[r2SCAN+D4] GeSe (space group P3m1): mass density = 4.72 g/cm^3, formation energy ΔE_cp relative to the most competing phases = 62 meV per atom [expt.: GeSe (Pnma): density 5.6 g/cm³]
[r2SCAN+rVV10] NOF₃ (space group Cc), (001) surface plane: surface energy per unit area = 0.1 J/m²
[r2SCAN+rVV10] TlNbI4Br2 (space group P1): formation energy = -0.7 eV per atom
[DFT-r2SCAN] PaOs2 (space group P63/mmc): mass density = 18.91 g/cm^3, formation energy ΔE_cp relative to the most competing phases = 12 meV per atom, cohesive energy = 7.86 eV per atom, density of states at the Fermi level = 0.72 per eV per atom